Computed values

La3ONS2 (C2/m) by r²SCAN → wavenumber of the most intense infrared band 289 cm^-1, intensity of the strongest infrared line 1285 km/mol, ΣI_IR 6795 km/mol, maximum polar LO phonon wavenumber 600 cm^-1